Computed values

AuSbO2 (#166) by PET-OMat-S (machine-learned potential) → Hill shear modulus 10.43 GPa, E_Hill 30.17 GPa, C11 110.8 GPa, C12 65.12 GPa, C13 83.18 GPa, C33 198.7 GPa
Ca6MgTl (#166), +3% biaxial strain parallel to (0001) by DFT-r2SCAN → lattice strain perpendicular to the (0001) planes -0.542 %
LiC (#194) by PET-OMat-S (machine-learned potential) → ΔH_f 2.0 eV atom⁻¹; vs experimental value: Li2C2 (Immm): formation enthalpy = -59 kJ/mol
matlockite (PbFCl) by DFT (LDA) → Hill shear modulus 23.88 GPa, E_Hill 64.12 GPa, C11 99.32 GPa, C12 54.39 GPa, C13 54.49 GPa
Al2TeSe (#160) by PBE+D3(BJ) (remark: doubtful) → c-axis lattice parameter 24.95 Å
WTe2, 2D slab, in-plane strain: -1%, biaxial by DFT-PBEsol → lowest zone-center optical phonon frequency (negative if imaginary) 122.4 cm-1
PtNi2 (#12) by DFT-PBEsol (remark: doubtful: it includes the strain energy of another functional's geometry) → ΔH_f 0.0 eV atom⁻¹
L10 FeNi (P4/mmm), -1% uniaxial strain along [110] by PET-OMat-S (machine-learned potential) (remark: without LO-TO splitting) → highest optical phonon frequency at Γ 285 cm-1